Computed values

## CdZn4Te5 [R3m], (11-20) surface plane, 4.3 Å film
PBEsol results
average nearest-neighbor distance ⟨d_NN⟩: 2.583 Å
film thickness (nucleus to nucleus): 3.021 Å
minimum distance between any two atoms: 2.560 Å

## Pt3Au [Pm-3m]
EAM (force field) results
isotropic shear modulus μ (Hill approximation): 47.35 GPa
aggregate Young's modulus Y (VRH): 130.2 GPa
ΔH_mix from the Fm-3m end members Au and Pt: 65.53 meV atom⁻¹
ν_H: 0.375
polycrystalline longitudinal elastic wave velocity v_l: 3.429 km/s
polycrystalline transverse sound velocity: 1.534 km/s

## Ga4AlAs5 [R3m]
PBE results
V/N: 23.7 Å³/atom

## zincblende CdS, (110) surface plane, 4.2 Å film
PBE results
calculated band-gap energy: 2.07 eV
lab value: bulk CdS (sphalerite, F-43m): band gap 2.42 eV (298 K)

## hcp Ag, (10-10) surface plane, 12.4 Å film
LDA results
remark: doubtful: it includes the strain energy of another functional's geometry
surface energy γ: 1.18 J/m²
lab value: Ag (Fm-3m): mean surface energy 1.13 J/m²

## ZnAl [R-3m], (11-20) surface, 5.7 Å film
WC results
remark: doubtful: the k-mesh, or the interpolation on it, may be too coarse
density of states within about 0.2 eV of the Fermi energy: 0.322 states/eV per atom

## Cd2SSe [P3m1]
LDA results
calculated largest E_g near the Fermi energy: 0.403 eV
calculated energy gap between occupied and unoccupied states: 0.403 eV

## SnGe3O8 [Immm]
PBEsol results
average distance from Ge to its 6 nearest neighbors: 1.918 Å

## Ge5SiP6 [Cm]
LDA results
remark: doubtful: the gap is so narrow that the bands may be inverted
electron effective mass: 0.27 mₑ

## MgO [Pm-3n], (001) surface, 6.6 Å film
HSEsol results
calculated band-gap energy: 1.61 eV
lab value: bulk MgO (magnesia, Fm-3m): band gap 7.8 eV

## fcc Cu, (111) surface plane, 8.4 Å film
PBEsol+D3 results
density of states within about 0.2 eV of the Fermi energy: 0.302 states/eV per atom

## MoRuAl4 [Cmmm], (100) surface, 6.8 Å film
r²SCAN+rVV10 results
WF: 4.47 eV

## Cd2Zn6S7Se [P3m1], neutral Cd vacancy (next to 3 S and 1 Se), 48-atom cell, from the pure elements
PBEsol results
energy of formation: 3.08 eV

## AlVO4 [I-4m2], Zn_Al, 1 in 5
LDA results
remark: doubtful
net μ_spin per cell: 0.000 Bohr magnetons
largest atomic spin magnetic moment: 0.000 Bohr magnetons

## La3YSe4 [Pm-3m]
PET-OMAD-S (machine-learned potential) results
V/N: 26.3 Å³/atom

## NbTaSi2 [Pmm2]
rev-vdW-DF2 results
density of states within about 0.4 eV of the Fermi energy: 0.406 states/eV per atom

## CoAuAl3 [P3m1], V_Al× (11-fold site), 30-atom cell
PBEsol results
density of states within about 0.4 eV of the Fermi energy: 0.372 states/eV per atom

## Li2TaSbN4 [C2/m]
LDA results
V/N: 10.5 Å³/atom

## Y2BiO2 [I4/mmm], neutral O vacancy, 25-atom cell
PBE results
density of states within about 0.4 eV of the Fermi energy: 0.235 states/eV per atom

## Sb2S3 [R-3m], sheet, 3 layers
PBE results
conduction band minimum below the vacuum level: 5.14 eV

## MoAl5 [P6322], V_Al× (site 2 of 3), 48-atom cell
r²SCAN results
mean outward displacement of first-shell atoms from the defect site: -0.041 Å
largest displacement magnitude among host-lattice atoms: 0.098 Å

## villiaumite (NaF), (001) surface plane, 11.3 Å film
r²SCAN+D3(BJ) results
calculated band-gap energy: 6.73 eV
lab value: bulk NaF (NaCl structure, Fm-3m): band gap 11.6 eV

## c-Si, As_Si, 1 in 32
PBE results
ΔE_sub: 0.48 eV

## NiFe [Pmma], (001) surface, 4.3 Å film
PBEsol results
magnetization M: 1.78 μB per atom

## InBNSb [R3m], (11-20) surface plane, 5.4 Å film
LDA results
remark: doubtful: it includes the strain energy of another functional's geometry
surface energy γ: 0.84 J/m²

## rock-salt MgS [Fm-3m], P substituting for S, 1 in 27
PBE results
net μ_spin per cell: 1 Bohr magnetons
largest atomic spin magnetic moment: 0.328 Bohr magnetons

## AgCuIn4 [I422], Ge_In, 6.25% Ge
PBEsol results
lattice parameter a: 6.674 Å
c: 5.452 Å
⟨d⟩ from the doped site to its 15 NNs: 3.230 Å
relative variation of the volume per atom: -0.976 %

## 2H-WTe2
PBE+rVV10L results
remark: doubtful: it includes the strain energy of another functional's geometry
heat of formation: -0.06 eV per atom
lab value: WTe2 (Pmn21): formation enthalpy -38 kJ/mol (single crystal, 298.15 K, fluorine combustion calorimetry)

## YSeH [P-6m2], Sb_Se, 1 in 8
PBE results
remark: doubtful: the moment doesn't fit the electron count, so bands are partly filled on this k-mesh
net μ_spin per cell: 0.778 Bohr magnetons
largest atomic spin magnetic moment: 0.196 Bohr magnetons

## 3R-GaSe, 2D sheet, 3 layers
PBE+D3(BJ) results
conduction band minimum below the vacuum level: 4.08 eV
lab value: GaSe (phase not stated): electron affinity 3.35 eV

## Ga5AlN6 [Cm]
SevenNet-l3i5 (machine-learned potential) results
Debye temperature (elastic): 616.3 K

## Cu2Bi2Al2S3Cl8 [P63/m]
vdW-DF-C09 results
electron effective mass: 0.50 mₑ